Calculated properties

We ran PBEsol+DMFT on MnInNO in Pmc21 (remark: not the ground state) and found that its largest lasting moment of a d shell in the paramagnet is 4.758 μB and its largest instantaneous moment of a d shell is 4.784 μB. We ran PBEsol+DMFT on VZnSe2 in P-4m2 and found that its largest lasting moment of a d shell in the paramagnet is 2.821 μB and its largest instantaneous moment of a d shell is 3.059 μB. When TiW in P4/nmm is calculated with PBEsol+DMFT, the largest lasting moment of a d shell in the paramagnet is 0.248 μB, the largest instantaneous moment of a d shell is 1.636 μB and the mass enhancement of the quasiparticles is 1.166. We ran PBEsol+DMFT on LuCoH6 in R-3m (+2.25% biaxial strain in the (0001) plane) and found that its largest lasting moment of a d shell in the paramagnet is 0.000 μB and its largest instantaneous moment of a d shell is 1.234 μB. When CaCo2O6 in P-31m (+2.25% uniaxial strain along [11-20]) is calculated with PBEsol+DMFT, the largest lasting moment of a d shell in the paramagnet is 1.368 μB, the largest instantaneous moment of a d shell is 1.988 μB and the mass enhancement of the quasiparticles is 2.760. We ran PBEsol+DMFT on TaTiC2 in Pmmn and found that its largest lasting moment of a d shell in the paramagnet is 0.058 μB, its largest instantaneous moment of a d shell is 1.503 μB and its mass enhancement of the quasiparticles is 1.039. We ran PBEsol+DMFT on ZrV2CuN in P4/mmm and found that its largest lasting moment of a d shell in the paramagnet is 0.483 μB, its largest instantaneous moment of a d shell is 1.942 μB and its mass enhancement of the quasiparticles is 1.498. When HfTi2O in Cmmm is calculated with PBEsol+DMFT, the largest lasting moment of a d shell in the paramagnet is 0.089 μB, the largest instantaneous moment of a d shell is 1.589 μB and the mass enhancement of the quasiparticles is 1.140.